C interstitial at SiO₂/4H-SiC interfaces on the two polar faces, 4.2 Å into the 4H-SiC from interface 1, the Si face, (0001), of 4H-SiC against SiO2, bonded to 1 C + 2 Si at charge +2, bonded to 1 C + 3 Si at charge -2 by HISS (remark: one site in one model; shallow levels aren't counted; a lower state of another sort isn't counted; its depth differs with its charge) → stable charge with the Fermi level at the VBM of 4H-SiC 2 e, stable charge with the Fermi level at the CBM of 4H-SiC -1 e